First-principles data

* Cc Cu2SiSe3(010) on R3m BaTiO3(11-20): r²SCAN+rVV10 with HSE06 band edges valence band offset ΔE_v (positive if lower in the substrate) 3.14 eV, conduction band offset ΔE_c (positive if lower in the substrate) 0.89 eV
* HfSe2(0001) grown on Sr3Ti2O7(001): r²SCAN+rVV10 with HSE06 band edges valence band offset ΔE_v (positive if lower in the substrate) -0.18 eV, conduction band offset ΔE_c (positive if lower in the substrate) -2.64 eV
* Ag2BaGeS4(100) grown on CeO2(111): r²SCAN+rVV10 with HSE06 band edges valence band offset ΔE_v (positive if lower in the substrate) 2.18 eV, conduction band offset ΔE_c (positive if lower in the substrate) 0.33 eV
* F-43m SiGe(110) on F-43m BeTe(110): r²SCAN+rVV10 (remark: not checked against measurements) valence band offset ΔE_v (positive if lower in the substrate) 0.67 eV, conduction band offset ΔE_c (positive if lower in the substrate) -0.68 eV
* InP(100) grown on CdSnAs2(100), coincidence cell 3: r²SCAN+rVV10 (remark: not checked against measurements) valence band offset ΔE_v (positive if lower in the substrate) -0.37 eV, conduction band offset ΔE_c (positive if lower in the substrate) 0.67 eV
* AlNbO4(001) grown on MoO3(100): r²SCAN+rVV10 with HSE06 band edges valence band offset ΔE_v (positive if lower in the substrate) 1.37 eV, conduction band offset ΔE_c (positive if lower in the substrate) 3.28 eV
* I-4 ZnGa2Se4(100) on Pna21 ZnGeN2(010): r²SCAN+rVV10 with HSE06 band edges valence band offset ΔE_v (positive if lower in the substrate) -0.60 eV, conduction band offset ΔE_c (positive if lower in the substrate) -1.44 eV
* tetragonal BaTiO3(110) grown on ZnSiAs2(110): r²SCAN+rVV10 with HSE06 band edges valence band offset ΔE_v (positive if lower in the substrate) -3.38 eV, conduction band offset ΔE_c (positive if lower in the substrate) -1.78 eV
* P63/mmc WS2(0001) on R-3m AgInO2(11-20): r²SCAN+rVV10 with HSE06 band edges valence band offset ΔE_v (positive if lower in the substrate) 0.10 eV, conduction band offset ΔE_c (positive if lower in the substrate) -0.02 eV
* cubic CuI(110) grown on CuScS2(11-20): r²SCAN+rVV10 with HSE06 band edges valence band offset ΔE_v (positive if lower in the substrate) 0.83 eV, conduction band offset ΔE_c (positive if lower in the substrate) 1.54 eV
* P3121 Te(10-10) on P-4m2 AlInP2(001) [zincblende (100)]: r²SCAN+rVV10 with HSE06 band edges valence band offset ΔE_v (positive if lower in the substrate) 1.26 eV, conduction band offset ΔE_c (positive if lower in the substrate) -0.52 eV
* F-43m SiGe(110) on R3m MoS2(0001): r²SCAN+rVV10 with HSE06 band edges valence band offset ΔE_v (positive if lower in the substrate) 0.43 eV, conduction band offset ΔE_c (positive if lower in the substrate) 0.02 eV
* GaBO3(10-11) grown on Ba2ZnAs2(010): r²SCAN+rVV10 with HSE06 band edges valence band offset ΔE_v (positive if lower in the substrate) -4.11 eV, conduction band offset ΔE_c (positive if lower in the substrate) 1.08 eV
* PbF2(110) grown on PbZrO3(100): r²SCAN+rVV10 with HSE06 band edges valence band offset ΔE_v (positive if lower in the substrate) -1.61 eV
* R-3m BaNiF6(11-20) on P21/c ZrO2(11-1): r²SCAN+rVV10 with HSE06 band edges valence band offset ΔE_v (positive if lower in the substrate) -2.68 eV, conduction band offset ΔE_c (positive if lower in the substrate) -3.90 eV
* CdGeAs2(110) grown on trigonal La2O3(0001): r²SCAN+rVV10 with HSE06 band edges valence band offset ΔE_v (positive if lower in the substrate) 2.59 eV, conduction band offset ΔE_c (positive if lower in the substrate) -2.23 eV
* Mg2Si(111) grown on SnSb2Te4(0001): r²SCAN+rVV10 with HSE06 band edges valence band offset ΔE_v (positive if lower in the substrate) 0.48 eV, conduction band offset ΔE_c (positive if lower in the substrate) 0.80 eV
* Mg2NF(101) grown on RuAs2(001): r²SCAN+rVV10 with HSE06 band edges valence band offset ΔE_v (positive if lower in the substrate) -1.45 eV, conduction band offset ΔE_c (positive if lower in the substrate) 1.22 eV
* ZnTe(110) grown on CuInO2(01-12): r²SCAN+rVV10 with HSE06 band edges valence band offset ΔE_v (positive if lower in the substrate) 0.82 eV, conduction band offset ΔE_c (positive if lower in the substrate) 1.17 eV
* Mg4Nb2O9(0001) grown on Ag2BaS2(0001): r²SCAN+rVV10 with HSE06 band edges valence band offset ΔE_v (positive if lower in the substrate) -1.14 eV, conduction band offset ΔE_c (positive if lower in the substrate) 2.12 eV
* InAs(100) grown on AlSb(100), coincidence cell 2: HSE06 valence band offset ΔE_v (positive if lower in the substrate) -0.21 eV [experimental value: the interface of AlSb with InAs: valence band offset 0.18 eV (AlSb's edge is the higher, (001) face)]
* LaCuOSe(102) grown on LaYO3(100): r²SCAN+rVV10 with HSE06 band edges valence band offset ΔE_v (positive if lower in the substrate) 2.55 eV, conduction band offset ΔE_c (positive if lower in the substrate) -1.18 eV
* InSb(110) grown on CdTe(110): r²SCAN+rVV10 with dielectric-dependent hybrid r²SCAN band edges valence band offset ΔE_v (positive if lower in the substrate) 0.91 eV [experimental value: the interface of InSb with CdTe: valence band offset 0.87 eV (in size, (100) face, room temperature deposit, not ordered, abrupt interface, soft X-ray photoemission)]
* SrGa4O7(100) grown on RuAs2(010): r²SCAN+rVV10 with HSE06 band edges valence band offset ΔE_v (positive if lower in the substrate) -2.41 eV, conduction band offset ΔE_c (positive if lower in the substrate) 0.97 eV
* BeTe(110) grown on CaMg2N2(10-11): r²SCAN+rVV10 with HSE06 band edges valence band offset ΔE_v (positive if lower in the substrate) -0.67 eV, conduction band offset ΔE_c (positive if lower in the substrate) -1.60 eV
* CaSe(100) grown on RuSi(100): r²SCAN+rVV10 with HSE06 band edges valence band offset ΔE_v (positive if lower in the substrate) -1.12 eV, conduction band offset ΔE_c (positive if lower in the substrate) 1.03 eV
* BaSnO3(100) grown on LiF(100): r²SCAN+rVV10 with HSE06 band edges valence band offset ΔE_v (positive if lower in the substrate) 2.83 eV, conduction band offset ΔE_c (positive if lower in the substrate) -6.43 eV
* In2Ge2O7(010) grown on ScN(100): r²SCAN+rVV10 with HSE06 band edges valence band offset ΔE_v (positive if lower in the substrate) -3.34 eV, conduction band offset ΔE_c (positive if lower in the substrate) -0.38 eV
* SrF2(110) grown on ScAlN2(010) [wurtzite (10-10)]: r²SCAN+rVV10 with HSE06 band edges valence band offset ΔE_v (positive if lower in the substrate) -4.44 eV, conduction band offset ΔE_c (positive if lower in the substrate) 0.43 eV
* ZnSnAs2(110) grown on InGaAs2(112) [zincblende (110)], coincidence cell 2: r²SCAN+rVV10 (remark: not checked against measurements) valence band offset ΔE_v (positive if lower in the substrate) 0.03 eV, conduction band offset ΔE_c (positive if lower in the substrate) 0.07 eV
* ZnSnP2(100) grown on MgGeP2(001): r²SCAN+rVV10 (remark: not checked against measurements) valence band offset ΔE_v (positive if lower in the substrate) 0.33 eV, conduction band offset ΔE_c (positive if lower in the substrate) -0.06 eV
* Cu3VS4(100) grown on Bi2SiO5(100): r²SCAN+rVV10 with HSE06 band edges valence band offset ΔE_v (positive if lower in the substrate) 1.79 eV